Task: estimate the r²SCAN result for a strontium–tungsten defect pair (Sr_Hf–W_Hf) in monoclinic hafnium oxide [#14] (charge 0, atom: W with 7 O at 1.83 to 2.25 Å, part of the defect).
Answer: net Bader charge on W in the ground state 3.02 e